First-principles data

crystal, space group, case, theory, result, lab value
tetragonal Sc3CoNi2Sb3, "I-4m2, no. 119", -, r2SCAN meta-GGA, theoretical density 6.65 g/cc; energy above the lowest-energy combination of other phases 39 meV/atom; cohesion energy 4.62 eV/atom; density of states at the Fermi level 0.37 per eV per atom, -
orthorhombic LiNbN2, "Fdd2, no. 43", -, r2SCAN+rVV10, theoretical density 5.27 g/cc; energy above the lowest-energy combination of other phases -36 meV/atom; cohesion energy 5.68 eV/atom, -
monoclinic ScC2O4Cl3, "C2/m, no. 12", -, r2SCAN+rVV10, theoretical density 2.07 g/cc; energy above the lowest-energy combination of other phases 76 meV/atom; cohesion energy 5.26 eV/atom, -
tetragonal ZrFe2H4, "I41/a, no. 88", -, r2SCAN meta-GGA, theoretical density 6.17 g/cc; energy above the lowest-energy combination of other phases 60 meV/atom; cohesion energy 3.69 eV/atom; density of states at the Fermi level 0.41 per eV per atom, -
"cubic iron(II,III) sulfide", "Fd-3m, no. 227", -, DFT (PBE), theoretical density 4.63 g/cc; energy above the lowest-energy combination of other phases 137 meV/atom; cohesion energy 4.24 eV/atom; density of states at the Fermi level 0.81 per eV per atom, density = 4.079 g/cm³ (300 K)
tetragonal NaZrAu2Sn2, "I-42d, no. 122", -, r2SCAN meta-GGA, theoretical density 8.88 g/cc; energy above the lowest-energy combination of other phases 3 meV/atom; cohesion energy 3.81 eV/atom; density of states at the Fermi level 0.62 per eV per atom, -
monoclinic WTeSe, "Pm, no. 6", -, r2SCAN+rVV10, theoretical density 9.09 g/cc; energy above the lowest-energy combination of other phases 38 meV/atom; cohesion energy 4.83 eV/atom, -
monoclinic TbZr3NbGa3, "C2/m, no. 12", -, DFT (PBE), theoretical density 7.54 g/cc; energy above the lowest-energy combination of other phases 57 meV/atom; density of states at the Fermi level 1.04 per eV per atom, -
monoclinic Tl2SnS3, "C2/m, no. 12", -, r2SCAN meta-GGA, theoretical density 6.11 g/cc; energy above the lowest-energy combination of other phases 11 meV/atom; cohesion energy 3.20 eV/atom, "density = 6.3 g/cm³ (monoclinic, calculated from lattice parameters, X-ray density)"
tetragonal SrIr2SnSi, "P4/nmm, no. 129", -, r2SCAN meta-GGA, theoretical density 10.55 g/cc; cohesion energy 5.52 eV/atom; density of states at the Fermi level 0.44 per eV per atom, -
triclinic CaAuF7, "P-1, no. 2", -, r2SCAN meta-GGA, theoretical density 5.11 g/cc; energy above the lowest-energy combination of other phases -30 meV/atom; cohesion energy 3.40 eV/atom, -
orthorhombic IrSbTe, "Pmn21, no. 31", no spin, r2SCAN+rVV10, theoretical density 10.64 g/cc; cohesion energy 4.78 eV/atom, "IrSbTe (pyrite type, P213): density = 11.2 g/cm³ (298 K, ordered, X-ray density)"
NiMnF6, R-3, -, DFT (PBE), theoretical density 3.89 g/cc; energy above the lowest-energy combination of other phases -62 meV/atom; cohesion energy 4.07 eV/atom, -
triclinic HfNbI5, "P-1, no. 2", -, r2SCAN+D4, theoretical density 6.28 g/cc; energy above the lowest-energy combination of other phases 40 meV/atom, -
cubic PrMnNi4, "F-43m, no. 216", -, r2SCAN meta-GGA, theoretical density 8.32 g/cc; energy above the lowest-energy combination of other phases 53 meV/atom; density of states at the Fermi level 0.81 per eV per atom, -
Cs2ReBr6, Fm-3m, -, r2SCAN+rVV10, theoretical density 5.14 g/cc; energy above the lowest-energy combination of other phases -111 meV/atom; cohesion energy 3.33 eV/atom, -
orthorhombic UTaN3, "Pnma, no. 62", -, DFT (PBE), theoretical density 12.50 g/cc; cohesion energy 7.25 eV/atom; density of states at the Fermi level 0.32 per eV per atom, -
Li2IrSi3, P63/mmc, -, r2SCAN meta-GGA, theoretical density 5.70 g/cc; energy above the lowest-energy combination of other phases -27 meV/atom; cohesion energy 4.56 eV/atom; density of states at the Fermi level 0.24 per eV per atom, -
Na2SrAs2, I4/mmm, -, r2SCAN meta-GGA, theoretical density 3.70 g/cc; energy above the lowest-energy combination of other phases 79 meV/atom; cohesion energy 2.71 eV/atom; density of states at the Fermi level 0.09 per eV per atom, -
tetragonal NaLaSnS4, "P4122, no. 91", -, r2SCAN meta-GGA, theoretical density 3.61 g/cc; energy above the lowest-energy combination of other phases 78 meV/atom; cohesion energy 4.25 eV/atom, -
tetragonal K4Cu3F8, "I4/mmm, no. 139", -, r2SCAN meta-GGA, theoretical density 3.31 g/cc; energy above the lowest-energy combination of other phases 103 meV/atom; cohesion energy 3.76 eV/atom, -
monoclinic CaLaMgTaO6, "Pc, no. 7", -, r2SCAN meta-GGA, theoretical density 6.47 g/cc; energy above the lowest-energy combination of other phases -23 meV/atom; cohesion energy 6.67 eV/atom, -
monoclinic Rb2CoPdF6, "C2/m, no. 12", -, r2SCAN+U, theoretical density 4.74 g/cc; energy above the lowest-energy combination of other phases 54 meV/atom, -
hexagonal cerium disilicide, "P6/mmm, no. 191", -, r2SCAN meta-GGA, theoretical density 5.52 g/cc; cohesion energy 5.10 eV/atom, "CeSi2 (tetragonal, I41/amd): density = 5.31 g/cm³ (298 K)"